a-GaZnO (Ga:Zn = 5:1), hydroxyl's H at interstitial H (charge -1; with two electrons trapped on metals)
functional: r2SCAN
remark: such values missed their lab check, which had only other elements; a learned potential made the glass; some sites may ionize in a larger cell; some sites aren't minima in HSE06; most sites include a lasting rearrangement of the glass
size of the quadrupole coupling C_Q of ²H (mean over the 7 sites where its O is bonded to 1 Ga and 1 Zn): 0.276 MHz